{"compound": "Ba3Sc2O5Te", "space_group": "P4/mmm", "method": "r2SCAN", "vibrational Helmholtz free energy at 50 K [meV per atom]": 45, "vibrational Helmholtz free energy at 100 K [meV per atom]": 42, "vibrational Helmholtz free energy at 200 K [meV per atom]": 26, "vibrational Helmholtz free energy at 298 K [meV per atom]": 1, "vibrational Helmholtz free energy at 600 K [meV per atom]": -116, "vibrational Helmholtz free energy at 1000 K [meV per atom]": -329}
{"compound": "monoclinic KLaSiSe4", "space_group": "P21, monoclinic", "method": "r2SCAN+rVV10", "vibrational Helmholtz free energy at 50 K [meV per atom]": 28, "vibrational Helmholtz free energy at 100 K [meV per atom]": 22, "vibrational Helmholtz free energy at 200 K [meV per atom]": -2, "vibrational Helmholtz free energy at 298 K [meV per atom]": -37, "vibrational Helmholtz free energy at 600 K [meV per atom]": -188, "vibrational Helmholtz free energy at 1000 K [meV per atom]": -446}
{"compound": "orthorhombic Rb2PdTe2", "space_group": "Immm, orthorhombic", "method": "r2SCAN+rVV10", "vibrational Helmholtz free energy at 50 K [meV per atom]": 16, "vibrational Helmholtz free energy at 100 K [meV per atom]": 7, "vibrational Helmholtz free energy at 200 K [meV per atom]": -26, "vibrational Helmholtz free energy at 298 K [meV per atom]": -70, "vibrational Helmholtz free energy at 600 K [meV per atom]": -250, "vibrational Helmholtz free energy at 1000 K [meV per atom]": -550}
{"compound": "monoclinic Y2MgIrO6", "space_group": "P21/c, monoclinic", "method": "r2SCAN", "vibrational Helmholtz free energy at 50 K [meV per atom]": 65, "vibrational Helmholtz free energy at 100 K [meV per atom]": 64, "vibrational Helmholtz free energy at 200 K [meV per atom]": 55, "vibrational Helmholtz free energy at 298 K [meV per atom]": 39, "vibrational Helmholtz free energy at 600 K [meV per atom]": -46, "vibrational Helmholtz free energy at 1000 K [meV per atom]": -215}
{"compound": "tetragonal EuFe2As2", "space_group": "I4/mmm, tetragonal", "method": "r2SCAN", "vibrational Helmholtz free energy at 50 K [meV per atom]": 28, "vibrational Helmholtz free energy at 100 K [meV per atom]": 23, "vibrational Helmholtz free energy at 200 K [meV per atom]": 1, "vibrational Helmholtz free energy at 298 K [meV per atom]": -32, "vibrational Helmholtz free energy at 600 K [meV per atom]": -175, "vibrational Helmholtz free energy at 1000 K [meV per atom]": -426}
{"compound": "monoclinic Ba3Sr2CaTe6", "space_group": "C2/m, monoclinic", "method": "r2SCAN+rVV10", "vibrational Helmholtz free energy at 50 K [meV per atom]": 16, "vibrational Helmholtz free energy at 100 K [meV per atom]": 8, "vibrational Helmholtz free energy at 200 K [meV per atom]": -23, "vibrational Helmholtz free energy at 298 K [meV per atom]": -66, "vibrational Helmholtz free energy at 600 K [meV per atom]": -242, "vibrational Helmholtz free energy at 1000 K [meV per atom]": -536}
{"compound": "monoclinic InF2", "space_group": "C2/m, monoclinic", "method": "r2SCAN", "vibrational Helmholtz free energy at 50 K [meV per atom]": 41, "vibrational Helmholtz free energy at 100 K [meV per atom]": 38, "vibrational Helmholtz free energy at 200 K [meV per atom]": 22, "vibrational Helmholtz free energy at 298 K [meV per atom]": -4, "vibrational Helmholtz free energy at 600 K [meV per atom]": -123, "vibrational Helmholtz free energy at 1000 K [meV per atom]": -340}
{"compound": "Mn3Cr2Si3O12", "space_group": "Ia-3d", "method": "r2SCAN+U", "vibrational Helmholtz free energy at 50 K [meV per atom]": 82, "vibrational Helmholtz free energy at 100 K [meV per atom]": 81, "vibrational Helmholtz free energy at 200 K [meV per atom]": 75, "vibrational Helmholtz free energy at 298 K [meV per atom]": 61, "vibrational Helmholtz free energy at 600 K [meV per atom]": -12, "vibrational Helmholtz free energy at 1000 K [meV per atom]": -161}
{"compound": "orthorhombic AgMgF3", "space_group": "Pnma, orthorhombic", "method": "r2SCAN", "vibrational Helmholtz free energy at 50 K [meV per atom]": 46, "vibrational Helmholtz free energy at 100 K [meV per atom]": 42, "vibrational Helmholtz free energy at 200 K [meV per atom]": 28, "vibrational Helmholtz free energy at 298 K [meV per atom]": 3, "vibrational Helmholtz free energy at 600 K [meV per atom]": -111, "vibrational Helmholtz free energy at 1000 K [meV per atom]": -320}
{"compound": "monoclinic K4IrO4", "space_group": "C2/m, monoclinic", "method": "r2SCAN", "vibrational Helmholtz free energy at 50 K [meV per atom]": 44, "vibrational Helmholtz free energy at 100 K [meV per atom]": 41, "vibrational Helmholtz free energy at 200 K [meV per atom]": 24, "vibrational Helmholtz free energy at 298 K [meV per atom]": -3, "vibrational Helmholtz free energy at 600 K [meV per atom]": -124, "vibrational Helmholtz free energy at 1000 K [meV per atom]": -342}
{"compound": "AlIrF6", "space_group": "R-3", "method": "r2SCAN", "vibrational Helmholtz free energy at 50 K [meV per atom]": 66, "vibrational Helmholtz free energy at 100 K [meV per atom]": 64, "vibrational Helmholtz free energy at 200 K [meV per atom]": 56, "vibrational Helmholtz free energy at 298 K [meV per atom]": 40, "vibrational Helmholtz free energy at 600 K [meV per atom]": -45, "vibrational Helmholtz free energy at 1000 K [meV per atom]": -214}
{"compound": "trigonal BaSr2Te3", "space_group": "P-3m1, trigonal", "method": "r2SCAN+rVV10", "vibrational Helmholtz free energy at 50 K [meV per atom]": 16, "vibrational Helmholtz free energy at 100 K [meV per atom]": 8, "vibrational Helmholtz free energy at 200 K [meV per atom]": -23, "vibrational Helmholtz free energy at 298 K [meV per atom]": -66, "vibrational Helmholtz free energy at 600 K [meV per atom]": -242, "vibrational Helmholtz free energy at 1000 K [meV per atom]": -536}
{"compound": "tetragonal Ba3Sc2F12", "space_group": "P4/mbm, tetragonal", "method": "r2SCAN", "vibrational Helmholtz free energy at 50 K [meV per atom]": 45, "vibrational Helmholtz free energy at 100 K [meV per atom]": 43, "vibrational Helmholtz free energy at 200 K [meV per atom]": 29, "vibrational Helmholtz free energy at 298 K [meV per atom]": 6, "vibrational Helmholtz free energy at 600 K [meV per atom]": -104, "vibrational Helmholtz free energy at 1000 K [meV per atom]": -309}
{"compound": "hexagonal MgTe", "space_group": "P63/m, hexagonal", "method": "r2SCAN+rVV10", "vibrational Helmholtz free energy at 50 K [meV per atom]": 27, "vibrational Helmholtz free energy at 100 K [meV per atom]": 21, "vibrational Helmholtz free energy at 200 K [meV per atom]": -4, "vibrational Helmholtz free energy at 298 K [meV per atom]": -40, "vibrational Helmholtz free energy at 600 K [meV per atom]": -192, "vibrational Helmholtz free energy at 1000 K [meV per atom]": -453}
{"compound": "Sm4N2S3", "space_group": "C2/m", "method": "r2SCAN", "vibrational Helmholtz free energy at 50 K [meV per atom]": 43, "vibrational Helmholtz free energy at 100 K [meV per atom]": 40, "vibrational Helmholtz free energy at 200 K [meV per atom]": 24, "vibrational Helmholtz free energy at 298 K [meV per atom]": -1, "vibrational Helmholtz free energy at 600 K [meV per atom]": -119, "vibrational Helmholtz free energy at 1000 K [meV per atom]": -334}
{"compound": "Mg2CdO3", "space_group": "Cc", "method": "r2SCAN", "vibrational Helmholtz free energy at 50 K [meV per atom]": 66, "vibrational Helmholtz free energy at 100 K [meV per atom]": 64, "vibrational Helmholtz free energy at 200 K [meV per atom]": 55, "vibrational Helmholtz free energy at 298 K [meV per atom]": 39, "vibrational Helmholtz free energy at 600 K [meV per atom]": -46, "vibrational Helmholtz free energy at 1000 K [meV per atom]": -216}